First-principles data

- MgGeAs2 in I-42d: DFT (r2SCAN) formation energy -0.4 eV per atom
- VCrO3 in R-3c, random substitutional alloy: r2SCAN+U formation energy -2.4 eV per atom
- IrAl0.75Mg2.25 in P63/mmc, random alloy: DFT (r2SCAN) formation energy -0.5 eV per atom
- HfS1.872O0.128 in P-3m1, random substitutional alloy: r2SCAN+rVV10 formation energy -1.9 eV per atom
- InAs0.378Sb0.622 in F-43m, random substitutional alloy: r2SCAN+rVV10 formation energy -0.2 eV per atom
- Pb2CdO2Br2 in C2/m: r2SCAN+rVV10 formation energy -1.3 eV per atom
- Ni0.75Zn0.25CO3 in R-3c, random alloy: r2SCAN+U formation energy -1.5 eV per atom
- Bi14PdBr16 in P-1: r2SCAN+rVV10 formation energy -0.6 eV per atom